{"formula": "gas-phase formation of MoOClF3 and BCl2F from MoOF4 and BCl3 via ligand exchange", "xc": "ωB97X-D3(BJ)", "ΔS_rxn at 298 K and 1 bar [J/(mol K)]": 20.3, "reaction zero-point energy change ΔE_ZPE [kJ/mol]": 1.4}
{"formula": "polar Pca2₁ phase of ZrO2 with 6.25 cat.% Er and compensating vacancies on 1.56% of O sites", "case": "film orientation (111), biaxial strain -2%, one Zr30Er2O63 SQS, switching path: uniform, via tetragonal", "xc": "r2SCAN+rVV10", "remark": "this method missed its lab check; real films switch at far lower fields", "Ec,int from the path's maximum slope, forward direction [MV/cm]": 8.1, "theoretical intrinsic coercivity from the steepest slope of the polarization-reversal path, backward [MV/cm]": 6.1}
{"formula": "rupture of the silicon–silicon bond in a SiH2F-SiH3 cluster representing silicon by HF together with H3O⁺ in aqueous medium", "case": "associative route in 1 M pre-associated etchant with 3 extra explicit solvent waters", "xc": "PBE0-D3(BJ)/SMD//B3LYP-D4", "remark": "this method missed its lab check; in ωB97M-V/SMD it lies below a neighboring minimum, so is no barrier from that side", "ΔG‡(TS1) vs. separated reactants (Si–F formation + H transfer, 25 °C) [kJ/mol]": 45.6}
{"formula": "a single In adatom on TiN(111), with a full layer of F in the places of the next N", "xc": "transition-state theory on r2SCAN+rVV10", "remark": "this method missed its lab check on barriers; an idealized termination", "surface-diffusion hop rate per path, lowest-barrier direction, 25 °C [s⁻¹]": 5.7e+10}
{"formula": "4H-SiC", "case": "magnesium dopant on a silicon site next to a boron dopant on a carbon site, quasi-cubic (k) C and Si sites, total magnetic moment 0 μ_B for q = -1 and 1 μ_B for q = -2, metastable configuration for q = -1", "xc": "HISS + one-dimensional multiphonon theory with HSE06 coupling", "remark": "other routes probably dominate; such values missed their lab check badly, and real capture can be far faster", "direct multiphonon-emission cross section for conduction-band electron capture at 300 K, q = -1 [cm²]": 6.9e-21}
{"formula": "[Ru(C5H7O2)(OH)(H2O)3] in aqueous solution", "case": "octahedral, singlet, ligand bound by 2 carbonyl O; ligand, in any protonation state: acetylacetonate", "xc": "B3LYP-D4/C-PCM with no outer waters", "d(Ru–O, ligand carbonyl) [Å]": 2.022, "Ru–O(hydroxo) bond length [Å]": 2.066, "shortest Ru–O(water) distance [Å]": 2.190, "longest Ru–O(aqua) distance [Å]": 2.218}
{"formula": "hydroxylated monoclinic HfO2(001), with 7.6 bridging OH per nm²", "case": "surface Hf atom (bonded to 6 O, and to Cl of the adsorbate; 1.2 Å below the adsorbate-free surface's top heavy atom) beside the adsorbed product of the step O-H* + Si2Cl6 → O-Si(SiCl3)Cl2* + HCl (SiCl3 = trichlorosilyl), coverage 0.95 per nm²", "xc": "r2SCAN ΔSCF on r2SCAN+rVV10 geometries", "remark": "its lab check passed, but had no case like this; its calibration, in a metal, may not carry over; the product may have lower forms; less sure for a transition metal in a compound", "Hf 4f7/2 binding energy (referenced to the vacuum level of the adsorbate-free surface, calibrated to one measured line) [eV]": 21.78}
{"formula": "alpha-CaF2", "case": "chromium at an interstitial site", "xc": "r2SCAN with HSE06 band edges", "remark": "a lower state may be missing; less sure for a partly filled d or f shell; the host's gap may be too narrow", "(+1/-1) defect level above the top of the valence band [eV]": 8.22, "(+1/-1) defect level below the bottom of the conduction band [eV]": 1.22, "(-1/-3) defect level above the top of the valence band [eV]": 8.76, "(-1/-3) defect level below the bottom of the conduction band [eV]": 0.69}
{"formula": "H-terminated Si(110) with one H per top-layer Si atom", "case": "etch step (*Si)(*SiH)SiCl2 + Cl(g) → (*SiH)SiCl3 + *Si• (Cl• breaking the Si-Si back bond; once the site has reacted with 1 HCl), surface unit cell of 1.25 nm²", "xc": "r2SCAN+rVV10", "remark": "other bonds change too", "length of the Si–Cl bond formed in the reaction, in the product geometry [Å]": 2.05}
{"formula": "SiH2I2 on Si-terminated C54 TiSi2(111) with preadsorbed CH3CH(CH3)O (4.4 nm⁻²)", "case": "1.36 nm² surface supercell", "xc": "optB88-vdW//rev-vdW-DF2", "remark": "the same calculation in rev-vdW-DF2 missed its lab check on clean surfaces; the surface itself rearranges; the layer rearranges into a lower form than its reference; an adsorbed state may be short-lived; a pose with a barely broken bond is lower; it may split as it lands; the search may have missed a lower arrangement of the layer; it binds differently on the clean surface", "adsorption energy difference from the bare surface (positive if weaker) [eV]": 0.09}
{"formula": "clean GaN(11-20)", "case": "reaction Si2H6(g) → SiH3* + SiH3* (dissociative adsorption; SiH3 goes to the N atom and SiH3 to the Ga atom) at two bonded surface atoms (bare Ga and bare N), 1.14 nm² cell", "xc": "r2SCAN+rVV10", "product bond length r(Si–N) for the newly formed bond [Å]": 1.72, "product bond length r(Si–Ga) for the newly formed bond [Å]": 2.41}
{"formula": "BCl3 adsorbed on bare rutile-phase GeO2(110)", "case": "molecular adsorption, coverage 0.93 nm⁻²", "xc": "r2SCAN+rVV10", "remark": "not checked against measurements; depends on the slab's thickness; at best metastable, as a reacted form is lower in r2SCAN+rVV10", "E_slab+ads − E_slab − E_ads,free [eV]": -0.74}
{"formula": "amorphous Ga-Zn-O with Ga:Zn = 2:1", "case": "O atom (bonded to 3 Ga; 3.65 Å from the defect) at interstitial H (charge -1; as a hydroxyl; nearest metals Ga at 2.4 Å, Zn at 2.6 Å, Zn at 2.7 Å, Zn at 3.1 Å and Ga at 3.2 Å)", "xc": "r2SCAN", "remark": "such values missed their lab check; a learned potential made the glass; metals trap two of the electrons", "¹⁷O quadrupolar coupling constant C_Q [MHz]": 4.88, "asymmetry parameter η of the electric field gradient tensor": 0.46}
{"formula": "AlN", "case": "silicon dopant on an aluminum site next to a calcium dopant on an aluminum site, charge 0, C1 symmetry, local vibrational mode: the only one, mainly a stretch of N-Si", "xc": "RPBE at r2SCAN's lattice", "remark": "may lie within the host's longitudinal optical band", "harmonic vibrational wavenumber [cm-1]": 913}
{"formula": "a-In–Ga–Zn–O with cation ratio In:Ga:Zn = 3:2:1", "case": "O atom (bonded to 2 In and 1 Ga; 2.87 Å from the defect) at interstitial H (charge -1; as H on metal; nearest metals In at 1.9 Å, In at 1.9 Å, Zn at 2.3 Å, In at 2.7 Å and Ga at 3.3 Å)", "xc": "LAK on r2SCAN geometries", "remark": "such values missed their lab check; a learned potential made the glass; usually not the lowest form at this charge", "¹⁷O quadrupolar coupling constant C_Q [MHz]": 4.52}
{"formula": "aqueous cleavage of the Ge-Ge bond of GeH(OH)2-GeH3 (a cluster model of germanium) by HF with H3O⁺", "case": "associative route in 1 M pre-associated etchant with 3 extra explicit solvent waters", "xc": "ωB97M-V/SMD//B3LYP-D4", "remark": "this method missed its lab check; the change with temperature is unreliable; ωB97M-V's barriers for Ge and SiGe are far above those from measured etch rates", "ΔG‡ at 80 °C (maximum rise in G from the reactants or any prior on- or off-path minimum) [kJ/mol]": 165.4, "log10 of the per-bond transition state theory rate in s⁻¹ at 80 °C with 1 M preformed etchant complex": -11.6}
{"formula": "α-cristobalite SiO2(101) slab bearing 4.9 single silanols (≡Si-OH) per square nanometer of surface", "case": "band of the umbrella of CH3 bonded to Si (3 modes per cell) at the reacting site before the step O-SiMe3* + BCl3 → O-BCl2* + SiMe3Cl (earlier: SiMe3(NMe2) binds at O-H and loses NMe2 as HNMe2), 1.6 nm² supercell", "xc": "PBEsol", "remark": "such values missed their lab check in r2SCAN+rVV10", "ω_harm (intensity-weighted mean) [cm-1]": 1216}
{"formula": "biaxially strained H-covered Si(001)-(2×1), ε = −3.0%", "case": "neutral Te atom on Si's site, surface cell area 2.22 nm²", "xc": "rev-vdW-DF2//r2SCAN+rVV10", "remark": "r2SCAN+rVV10 missed its lab check; includes a rearrangement of the surface", "layer-9-to-layer-3 segregation energy, beneath-dimer-row position, negative values favour segregation [eV]": -0.40}
{"formula": "the reaction Si3H8* → SiH3SiH2* + SiH3* on Si-terminated NiSi2(111) precovered with 5.2 CH2CHCH2 per nm²", "case": "1.15 nm² cell", "xc": "harmonic transition-state theory on RPBE//rev-vdW-DF2", "remark": "the surface itself rearranges; the layer has a lower arrangement that the search missed; the search may have missed a lower arrangement of the layer; no saddle, and the path may rise further; the reactant is unbound in this method, so this means little", "log10 k_fwd (s⁻¹) at 200 °C": -18.2, "log10 k_fwd (s⁻¹) at 300 °C": -12.5, "log10 k_fwd (s⁻¹) at 400 °C": -8.4}
{"formula": "HfO2/SiO2 gate stack on Si0.5Ge0.5(001) biaxially strained to Si", "case": "Si dangling bond (backed by one Ge, one O and one Si) with added OH (charge 0; 0.2 Å into the amorphous SiO2 from the Si0.5Ge0.5/SiO2 interface at the channel's upper face; nearest its centre are O at 0.5 Å, H at 1.0 Å and Si at 1.3 Å) in a stack", "xc": "PBEsol on HSE06 geometries", "remark": "atoms' shifts narrowly missed their lab check; one small model of the interface; the alloy is an ordered stand-in", "initial-state Si 2p BE with the defect minus that without it, for one atom 4.8 Å from the defect center [eV]": -0.03}
{"formula": "Os2Al3", "sg": "I4/mmm", "case": "free-standing 2.12 nm thick (001) film, 15 atomic layers, both faces Al-terminated and cut 1.26 Å above the next Os layer, 300 K, current along [010]", "xc": "RPBE on rescaled r2SCAN geometries", "remark": "not checked against measurements", "ballistic conductance per width G/W at -0.2 eV relative to the Fermi level [G₀/nm]": 19.6, "ballistic conductance per width G/W at -0.1 eV relative to the Fermi level [G₀/nm]": 16.2, "ballistic conductance per width G/W at +0.1 eV relative to the Fermi level [G₀/nm]": 12.7, "ballistic conductance per width G/W at +0.2 eV relative to the Fermi level [G₀/nm]": 11.6}
{"formula": "fluorinated rutile SnO2(110), with 9.3 F per nm²", "case": "reaction Sn* + 4 F* + THF(g) → Sn vacancy + SnF4(THF)(g) at a top Sn atom (originally bonded to 5 O and 1 F), 1.29 nm² cell", "xc": "ωB97M-V//r2SCAN+rVV10", "remark": "not checked against measurements; sensitive to the slab's thickness", "overall reaction energy per removed atom [eV]": 4.86}
{"formula": "second transition state in the aqueous cleavage of the Si-N bond of Si(OH)2F-NHSiH3 (a cluster model of silicon nitride) by HO2⁻ (keeping its O-O bond)", "case": "3 further explicit waters, etchant at 1 mol/L, associative path; at this point: H transfer", "xc": "B3LYP-D4/C-PCM", "Si–N distance to the leaving group [Å]": 1.881, "imaginary frequency (absolute value) [cm-1]": 964}
{"formula": "thermal ALD of Rh on Rh(100) from Rh(CH2CHCH2)3, then HCOOH", "case": "doses: 10 Pa for 2 s then 100 Pa for 10 s, with 5 s purges", "xc": "a mean-field microkinetic model on optB88-vdW//rev-vdW-DF2 (worse than guessing on published processes)", "remark": "this model missed its lab check; the precursor already loosens a ligand as it lands; the model has no sink for the precursor's carbon, so any that stays limits growth; saturation is unsure, as dense layers rebuild the surface; self-limited growth, with solid C favoured", "net areal density of Rh atoms added per cycle at 400 °C [atoms/nm²]": 0.47}
{"formula": "HfSi2", "sg": "Cmcm", "case": "free-standing (001) slab, 1.09 nm thick,, 6-layer slab at 300 K, current in the [100] direction", "xc": "PBEsol + non-self-consistent spin-orbit coupling on rescaled r2SCAN geometries", "remark": "not checked against measurements", "ballistic conductance per width G/W at -0.2 eV relative to the Fermi level [G₀/nm]": 6.16, "ballistic conductance per width G/W at -0.1 eV relative to the Fermi level [G₀/nm]": 5.68, "ballistic conductance per width G/W at +0.1 eV relative to the Fermi level [G₀/nm]": 5.19, "ballistic conductance per width G/W at +0.2 eV relative to the Fermi level [G₀/nm]": 4.49}
{"formula": "polar orthorhombic (Pca21) Hf0.75Zr0.25O2 with Sr on 3.12% of the cation sites and compensating vacancies on 1.56% of the O sites", "case": "stress-free, one quasi-random Hf23Zr8SrO63 cell, uniform polarization reversal with oxygen crossing the cation planes, through Pbcm", "xc": "r2SCAN+rVV10", "V‡ per cation site [Å3]": 32.82, "calculated bandgap (at the transition state) [eV]": 3.90}
{"formula": "H interstitial in amorphous In-Ge-O (In:Ge = 5:1)", "case": "sample mean", "xc": "HSE06", "remark": "a learned potential made the glass; not checked against measurements; the RPA puts such levels lower in energy; some of its traps are shallow in r2SCAN, and may ionise in a larger cell", "+1/-1 transition level depth below the conduction band edge, from the global-minimum site of each charge state [eV]": -0.81}
{"formula": "AlH(CH3) adsorbed on Al/Rh-terminated RhAl(110) precovered with 5.9 Cl per nm²", "case": "1.01 nm² cell", "xc": "RPBE//rev-vdW-DF2", "remark": "the same calculation in rev-vdW-DF2 missed its lab check on clean surfaces; a bond is so stretched that an adsorbate may be little more than its pieces", "adsorption energy difference from the bare surface (positive if weaker) [eV]": 0.15}
{"formula": "vitreous GeSe", "case": "reaction Ge-Se + H2 → Ge-H + H-Se of one molecule with one Ge-Se bond, Ge–Se site (2.4 Å, chosen for a low product energy), transition state: attacked Ge bonded to 4 Se, leaving Se to 2 Ge, angle 94° relative to the bond", "xc": "r2SCAN+rVV10", "remark": "a learned potential made the glass", "imaginary-mode wavenumber with the rest of the host held rigid [cm-1]": 1181, "Ge(attacked)–Se(leaving) distance [Å]": 2.85, "interatomic distance from the attacked Ge center to the attacking H of the reacting molecule [Å]": 1.81, "distance between the attacking H of the molecule and the transferred H [Å]": 1.00, "distance between the leaving-group selenium and the transferring hydrogen [Å]": 1.78}
{"formula": "corundum (Al2O3)", "case": "hydrogen at an interstitial site next to an yttrium dopant on an aluminum site, charge state +1", "xc": "r2SCAN", "Q_O (Bader, single atom at r = 3.5 Å from the defect centre) [e]": -1.67, "Q_Al (Bader, single atom at r = 3.9 Å from the defect centre) [e]": 2.51, "Q_O (Bader, single atom at r = 4.0 Å from the defect centre) [e]": -1.68, "Q_O (Bader, single atom at r = 4.3 Å from the defect centre) [e]": -1.67}
{"formula": "amorphous Ga-Zn-O with Ga:Zn = 1:1", "case": "Zn atom (bonded to 4 O; 3.74 Å from the defect) at an O vacancy holding two H (charge +2; as one H on metal and a hydroxyl; the missing O was bonded to 2 Ga and 1 Zn; nearest metals Zn at 1.7 Å, Ga at 1.8 Å, Ga at 3.0 Å, Ga at 3.1 Å and Ga at 3.6 Å)", "xc": "r2SCAN", "remark": "not checked against measurements; a learned potential made the glass; includes a lasting rearrangement of the glass; without the cell's charged background, about 0.2 eV higher per unit of positive charge; with the core hole its sign may differ", "initial-state zinc 1s core-electron binding energy minus its mean value in the film without defects [eV]": 0.42, "initial-state contribution to the Zn 1s binding energy shift, referenced to the same atom with no defect present [eV]": 0.68}
{"formula": "hexagonal La2O3", "sg": "P-3m1", "case": "Zn on La's site, charge -2, spin 1/2, about Cs symmetry, nucleus: O with 1 Zn at 2.14 Å and 3 La at 2.40 to 2.43 Å, 2.14 Å from the atom with the most spin, mean of 3 alike", "xc": "HSE06", "remark": "this charge is never the stable one", "site-projected net spin of p character (PAW sphere) [electrons]": 0.030}